With r2SCAN meta-GGA, we obtain for neutral C in an interstitial position in monoclinic Co2Pt2Ni3 (No. 12) (periodic cell with 28 atoms) a near-Fermi-level density of states (DOS, window half-width ≈ 0.4 eV) of 0.914 states/eV per atom, an electron spin polarization in an energy window around E_F of -65.61 %, a net spin magnetic moment per cell of 25.89 Bohr magnetons and a largest atomic spin magnetic moment of 2.096 Bohr magnetons.